{"formula": "ordered Ge0.75Si0.25", "sg": "P-6m2", "xc": "DFT (PBEsol)", "volume [Å³ per atom]": 22.1}